Calculated properties

At the HSE06 level, NbBC (P6̄m2) (remark: doubtful: the cell and its end members may not have kept one structure) shows a mixing energy relative to NbB₂ and NbC₂ in the P63/mmc structure of -264.5 meV/atom.